Computed values

* HfMn3Fe3SiGe5 [P2], (100) biaxial strain, ε = +0.8%: r2SCAN meta-GGA theoretical band gap 0.00 eV
* VOS [Pmn21]: GGA-PBEsol formation energy per atom -1.54 eV/atom
* LiSbSe2 [I41/amd], (100) biaxial strain, ε = +0.75%: PET-OMat-S+D3(BJ) (machine-learned potential) strain energy Es 0.891 meV per atom, mean in-plane stress (negative in compression) 0.853 GPa
* KAg2PS4 [I-42m]: GGA-PBE formation energy per atom -0.48 eV/atom
* LaYAl2O6 [I-42m], +2.4% equibiaxial strain in (001), other strain components zero: GGA-PBEsol (remark: doubtful) hole effective mass (harmonic mean over directions) 2.422 m_e
* Y4PN3 [Pm-3m]: SevenNet-l3i5 (machine-learned potential) bulk modulus K 113 GPa
* ruthenium tetraoxide [C2/c]: r2SCAN meta-GGA electron effective mass m* 2.37 m_e
* w-BN [P63mc], -3% uniaxial strain along [11-20], other dimensions held: GGA-PBEsol theoretical band gap 4.64 eV; vs experiment: unstrained BN (hexagonal, P63/mmc): band gap 5.9 eV (direct)
* SnZnS2 [P4/mmm]: RPBE formation energy per atom -0.03 eV/atom
* GaBN2 [P-4m2]: PET-OMAD-S+D3(BJ) (machine-learned potential) lowest Γ-point phonon frequency excluding acoustic modes (imaginary reported as negative) 329.4 1/cm
* ordered Sb2S1.5Se0.5Te, sheet, in-plane uniaxial ε = +2.4%, ⊥ shortest lattice translation: r2SCAN meta-GGA (remark: doubtful) ionization potential (IP) 5.29 eV
* TiNbMo4 [P2/m], 6 GPa: r2SCAN meta-GGA longest Ti bond length in the first coordination shell 3.123 Å, ΔV/V -2.511 %